AuPd3Ag3Sb in #47 was studied in DFT-PBEsol, where its electronic DOS in a window of about ±0.2 eV centered on the Fermi energy equals 0.336 states/eV per atom.

V6CN2 in P312 was studied in DFT (LDA), where its electronic DOS in a window of about ±0.2 eV centered on the Fermi energy equals 0.501 states/eV per atom.

BiHgCa in #216 was studied in DFT-r2SCAN, where its electronic DOS in a window of about ±0.2 eV centered on the Fermi energy equals 0.650 states/eV per atom and its mean carrier speed at the Fermi energy equals 4.804 10⁵ m/s.

Within DFT-PBE, GaTi2B in #194 is found to have an electronic DOS in a window of about ±0.2 eV centered on the Fermi energy of 0.656 states/eV per atom.

Ge5C3 in #156 was studied in DFT-PBE, where its electronic DOS in a window of about ±0.2 eV centered on the Fermi energy equals 0.265 states/eV per atom.

W4PI in P4mm was studied in rev-vdW-DF2, where its electronic DOS in a window of about ±0.2 eV centered on the Fermi energy equals 0.679 states/eV per atom.

Within DFT-PBE, Ni6CoPt in #123 is found to have an electronic DOS in a window of about ±0.2 eV centered on the Fermi energy of 1.481 states/eV per atom, a spin polarization around the Fermi energy of -72.76 % and a largest single-site spin moment (m_max) of 1.872 Bohr magnetons.

Within optB88-vdW, GeSi3C3Sn in #160 ([1-100] axis strained uniaxially by +0.5%) is found to have an electronic DOS in a window of about ±0.2 eV centered on the Fermi energy of 0.129 states/eV per atom.